{"formula": "C absorbed interstitially just under the Si-terminated NiSi₂(111) surface", "case": "C in its lowest-energy position at 2.58–5.16 Å depth, 2.0 atoms nm⁻²", "xc": "rev-vdW-DF2", "remark": "a whole plane shifted sideways, so it may depend on the slab's size", "C z-coordinate relative to the top atoms of the clean slab (positive towards vacuum) [angstrom]": -4.61, "C–Si NN distance [angstrom]": 1.80, "C–Ni NN distance [angstrom]": 1.90, "AIM atomic charge q_C [e]": -2.16}
{"formula": "C substituting for one Ta atom at a depth of 1.2 Å in Si-terminated TaSi₂(101̄2)", "case": "off-site relaxation of C", "xc": "rev-vdW-DF2", "remark": "metastable, as the impurity lies lower away from the site", "C z-coordinate relative to the top atoms of the clean slab (positive towards vacuum) [angstrom]": -0.55, "displacement Δr of C from its nominal lattice site [angstrom]": 2.18, "C–Si NN distance [angstrom]": 1.86, "C–Ta NN distance [angstrom]": 2.13, "AIM atomic charge q_C [e]": -1.96, "greatest distance moved by a host atom [angstrom]": 1.11}
{"formula": "single C_Sc defect 2.6 Å beneath the Sc-terminated ScSi(010) surface", "case": "axes c < a < b, C relaxes off the site", "xc": "rev-vdW-DF2", "remark": "run without spin, though it may be magnetic; metastable, as the impurity lies lower away from the site", "C z-coordinate relative to the top atoms of the clean slab (positive towards vacuum) [angstrom]": -2.36, "displacement Δr of C from its nominal lattice site [angstrom]": 1.80, "C–Si NN distance [angstrom]": 1.88, "C–Sc NN distance [angstrom]": 2.14, "AIM atomic charge q_C [e]": -2.11, "greatest distance moved by a host atom [angstrom]": 0.25}
{"formula": "C substituting for one Si atom at a depth of 0.3 Å in Ni/Si-terminated NiSi(111)", "case": "unit cell with b < a < c", "xc": "rev-vdW-DF2", "C z-coordinate relative to the top atoms of the clean slab (positive towards vacuum) [angstrom]": -0.64, "displacement Δr of C from its nominal lattice site [angstrom]": 0.48, "C–Ni NN distance [angstrom]": 1.87, "AIM atomic charge q_C [e]": -0.60, "greatest distance moved by a host atom [angstrom]": 0.66}